Simulation summary

BaYCuS3 (space group Cmcm) was studied in hybrid DFT (HSE06), where its calculated smallest valence-to-conduction band separation at the same k-point equals 2.40 eV, its D_calc equals 4.61 g/cm^3 and its ΔE vs. competing phases equals -58 meV atom⁻¹. Within hybrid DFT (HSE06), tetragonal Sr₄As₂O (space group I4/mmm) is found to have a calculated smallest valence-to-conduction band separation at the same k-point of 1.91 eV, a calculated energy gap including spin-orbit interaction of 1.76 eV, a D_calc of 4.46 g/cm^3 and a ΔE vs. competing phases of -39 meV atom⁻¹. Within hybrid DFT (HSE06), trigonal Sr₂CdBr₆ (space group P3̄) is found to have a calculated smallest valence-to-conduction band separation at the same k-point of 3.90 eV. Within hybrid DFT (HSE06), tetragonal K₅AuI₄ (space group I4/mmm) is found to have a calculated smallest valence-to-conduction band separation at the same k-point of 3.65 eV. Within hybrid DFT (HSE06), AgZnGaTe3 (space group Cm) is found to have a calculated smallest valence-to-conduction band separation at the same k-point of 0.98 eV. rhombohedral NdBiO₃ (space group R3c) was studied in hybrid DFT (HSE06) (remark: 4f levels left out), where its calculated smallest valence-to-conduction band separation at the same k-point equals 4.67 eV. monoclinic FePS (space group P2₁/c) was studied in hybrid DFT (HSE06), where its calculated smallest valence-to-conduction band separation at the same k-point equals 1.58 eV. Within hybrid DFT (HSE06), Ba2Sc2O5 (space group Ima2) is found to have a calculated smallest valence-to-conduction band separation at the same k-point of 4.32 eV, a D_calc of 5.05 g/cm^3 and a ΔE vs. competing phases of 23 meV atom⁻¹. tetragonal Nd₂CdO₂Se₂ (space group P4₂/nmc) was studied in hybrid DFT (HSE06) (remark: 4f levels left out), where its calculated smallest valence-to-conduction band separation at the same k-point equals 3.02 eV and its calculated energy gap including spin-orbit interaction equals 2.90 eV. Within hybrid DFT (HSE06), TaRhSn (space group F-43m) is found to have a calculated smallest valence-to-conduction band separation at the same k-point of 2.09 eV. monoclinic Na₆Ca₃U₂O₁₂ (space group C2) was studied in hybrid DFT (HSE06), where its calculated smallest valence-to-conduction band separation at the same k-point equals 3.79 eV. cristobalite-type BAsO₄ (space group I4̄) was studied in hybrid DFT (HSE06), where its calculated smallest valence-to-conduction band separation at the same k-point equals 7.26 eV.